Calculations on Zn3CdGa2P2N8 in P1, triclinic with DFT-PBEsol yield a low-frequency dielectric constant of 10.7.
Calculations on SrBi2TiO6 in R3 (at 4 GPa) with DFT-r2SCAN yield a low-frequency dielectric constant of 33.5.
Calculations on BeZn3Se2Te2 in Pmm2, orthorhombic (at a pressure of 3 GPa) with DFT-PBEsol yield a low-frequency dielectric constant of 10.1.
With DFT-r2SCAN, we obtain for Sc4GeO8 in C2/m, monoclinic (fixed Ga4GeO8 cell) a low-frequency dielectric constant of 13.7.
With DFT-PBEsol, we obtain for CaAlSbO in P6_3mc, hexagonal (remark: doubtful) a low-frequency dielectric constant of 15.4.
With DFT-PBEsol, we obtain for ordered Mg0.5Cd0.5O in I-42d, tetragonal (at a pressure of 12 GPa) a low-frequency dielectric constant of 11.6.
With DFT-PBEsol, we obtain for Mg4ZnO5 in Immm a low-frequency dielectric constant of 12.2.
With DFT-PBEsol, we obtain for Al3PAsSb in C222, orthorhombic (remark: doubtful) a low-frequency dielectric constant of 12.1.
Calculations on MgTiRhAl in F-43m with DFT-PBEsol yield a low-frequency dielectric constant of 42.0.
Calculations on B4P2AsSb in Amm2, orthorhombic with DFT-PBEsol (remark: doubtful) yield a low-frequency dielectric constant of 10.6.
With DFT-r2SCAN, we obtain for NaScBi2O6 in R3, rhombohedral (under biaxial strain of -1.5% in the (0001) plane) (remark: doubtful) a low-frequency dielectric constant of 21.2.
Calculations on Cs2LiInCl6 in P-3m1, trigonal with DFT-PBEsol yield a low-frequency dielectric constant of 8.9.
With DFT-r2SCAN, we obtain for KTlSeS in Ima2, orthorhombic (uniaxial strain ε = +0.75% along [010]) a low-frequency dielectric constant of 11.4.
Calculations on MgSnF6 in Fm-3m with DFT-PBEsol yield a low-frequency dielectric constant of 4.9.
With r²SCAN+D3(BJ), we obtain for NaAgF2 in P2_1/m, monoclinic a low-frequency dielectric constant of 8.6.
Calculations on Hg2SiS4 in I-4, tetragonal with DFT-PBEsol yield a low-frequency dielectric constant of 15.2.